First-principles data

MACE-MPA-0 (machine-learned potential) gives BiO$_{2}$Se$_{2}$Ta (Cmmm, no. 65) a bulk modulus of 88 GPa. PET-MAD-S 1.6+D3(BJ) (machine-learned potential) predicts that AlBNSb (P$\bar{6}$m2, no. 187) has a bulk modulus of 73 GPa. r2SCAN+D3(BJ) predicts that TiSSe (P3m1) (on the lattice of HfSSe) has a bulk modulus of 17 GPa. MACE-MPA-0 (machine-learned potential) gives hafnium niobium oxide (HfNbO4) (P21, #4) a bulk modulus of 216 GPa. PBEsol predicts that Pb$_{2}$W (P6$_{2}$22, no. 180) has a bulk modulus of 109 GPa. LDA gives wurtzite CdO (P6$_{3}$mc, no. 186) a bulk modulus of 110 GPa. Measurements on CdO (halite, Fm-3m) find a bulk modulus of 148 GPa (static compression). PET-OMAD-S (machine-learned potential) predicts that Ge$_{3}$Na (Pm$\bar{3}$m, no. 221) has a bulk modulus of 52 GPa. SevenNet-0 (machine-learned potential) gives AgAsCa (P6$_{3}$/mmc, no. 194) (with the lattice vectors of CaAuAs) a bulk modulus of 49 GPa. PET-OMat-S (machine-learned potential) predicts that GaIn$_{3}$P$_{4}$ (P$\bar{4}$3m, no. 215) (with the lattice vectors of In$_{3}$GaAs$_{4}$) has a bulk modulus of 32 GPa. PBE predicts that GeSi (Pmna, no. 53) has a bulk modulus of 75 GPa. PET-MAD-S 1.6 (machine-learned potential) gives Al$_{3}$As$_{2}$In$_{3}$Sb$_{4}$ (P3m1, no. 156) a bulk modulus of 50 GPa. MACE-MPA-0 (machine-learned potential) gives CoGe$_{6}$NiRu (C2/m, no. 12) a bulk modulus of 125 GPa. PET-MAD-S 1.6 (machine-learned potential) predicts that O$_{8}$Ru$_{2}$TiW (P2/m, no. 10) has a bulk modulus of 222 GPa. SevenNet-l3i5 (machine-learned potential) predicts that beta-tin Ge has a bulk modulus of 61 GPa. Experimentally, Ge (diamond, Fd-3m) has a bulk modulus of 77.2 GPa (298 K). PET-OMat-S (machine-learned potential) predicts that CoNiRu$_{2}$ (P$\bar{6}$m2, no. 187) has a bulk modulus of 233 GPa. r2SCAN gives BaCaNb$_{2}$O$_{6}$ (Fm$\bar{3}$m, no. 225) a bulk modulus of 189 GPa. PET-OMat-S (machine-learned potential) predicts that Hg4SSe3 (P3m1) has a bulk modulus of 43 GPa. MACE-MPA-0 (machine-learned potential) gives CoGaInLa (Cmmm, no. 65) a bulk modulus of 65 GPa. PET-MAD-S 1.6 (machine-learned potential) predicts that F$_{3}$Ga$_{2}$In$_{2}$N$_{3}$ (R3, no. 146) has a bulk modulus of 94 GPa. rigid-ion Morse (force field) predicts that GeO$_{6}$SnZn$_{2}$ (R3, no. 146) has a bulk modulus of 210 GPa. PBEsol gives MnZn (Pm$\bar{3}$m, no. 221) a bulk modulus of 143 GPa. MACE-MPA-0+D3(BJ) (machine-learned potential) gives HfO$_{2}$ (P4$_{2}$/nmc, no. 137) a bulk modulus of 186 GPa. As measured, HfO2 (PbCl2 type, Pnma) has a bulk modulus of 340 GPa. MACE-MPA-0 (machine-learned potential) gives Pb$_{5}$S$_{2}$Se$_{3}$ (C2/m, no. 12) a bulk modulus of 46 GPa. GFN1-xTB (tight binding) predicts that cubic CV has a bulk modulus of 213 GPa. SevenNet-l3i5 (machine-learned potential) gives Ni$_{2}$ScV (P4/mmm, no. 123) a bulk modulus of 162 GPa. SevenNet-0 (machine-learned potential) gives HfSO5 (Pnma) a bulk modulus of 114 GPa. PET-OMat-S (machine-learned potential) predicts that B$_{2}$NP (P3m1, no. 156) has a bulk modulus of 210 GPa. PBEsol gives Si$_{5}$Sn$_{3}$ (Pmm2, no. 25) a bulk modulus of 67 GPa. PET-OMAD-S (machine-learned potential) gives Pb$_{4}$S$_{5}$Sn (Immm, no. 71) a bulk modulus of 53 GPa. PBEsol+SOC gives BiLiMg (F$\bar{4}$3m, no. 216) a bulk modulus of 34 GPa. PBE predicts that AgHgO (F$\bar{4}$3m, no. 216) has a bulk modulus of 81 GPa. MACE-MPA-0 (machine-learned potential) predicts that MoSi$_{4}$Zr (F222, no. 22) has a bulk modulus of 179 GPa.